First-principles data

At the r2SCAN level, monoclinic La₅Sn₂O₁₂ in C2/m, no. 12 shows a nearest neighbours (Sn–O) of 2.05 Å and a nearest neighbours (La–O) of 2.40 Å.

According to r2SCAN, RbZn4(BO3)3 in P2/c has a nearest neighbours (B–O) of 1.34 Å, a nearest neighbours (Zn–O) of 1.90 Å and a nearest neighbours (Rb–O) of 2.99 Å.

According to r2SCAN, tetragonal ordered In₀.₅Al₀.₅P in I-42d, no. 122 has a nearest neighbours (Al–P) of 2.37 Å and a nearest neighbours (In–P) of 2.55 Å.

At the r2SCAN level, InAl3N4 in Cm shows a nearest neighbours (Al–N) of 1.85 Å and a nearest neighbours (In–N) of 2.08 Å.